pyridine adsorbed on bare α-quartz SiO2(0001), closed by siloxane bridges, coverage 0.70 per nm², intact; rev-vdW-DF2//r²SCAN+rVV10 (remark: not checked against measurements); adsorption energy (negative if bound): -0.34 eV